V2Cu5O6 in P1 by r2SCAN -> largest local magnetic moment (spin contribution) 1.700 μB
Co4SnP10 in No. 160 by PBE -> largest local magnetic moment (spin contribution) 0.000 μB
VNb3S4Se4 in P-3m1 by PBE+D3(BJ) (remark: doubtful) -> largest local magnetic moment (spin contribution) 0.639 μB
sodium ferrate(V) in No. 31, +1.6% isotropic strain within the (001) plane by LDA+U -> largest local magnetic moment (spin contribution) 2.471 μB